Simulation summary

When tetragonal NbCoGa2 (space group #123) (-3% uniaxial strain parallel to [100]) is calculated with MACE-MPA-0 (machine-learned potential) (remark: without LO-TO splitting), the highest zone-center phonon is 230 cm⁻¹.

We ran PBE0 on Cu2CdSiSSe3 (space group Cm) (-1.6% uniaxial strain along [100]) and found that its calculated smallest direct gap is 2.393 eV, its energy relative to the unstrained cell is 1.370 meV/atom and its uniaxial stress, positive in tension is -1.245 GPa.

We ran DFT (PBEsol) on rhombohedral ordered Sc0.25In0.25Al0.5N (space group #166) and found that its static dielectric constant is 29.0.

When monoclinic BaSbAs (space group #11) is calculated with HSE06 hybrid DFT, the formation energy is -0.88 eV per atom.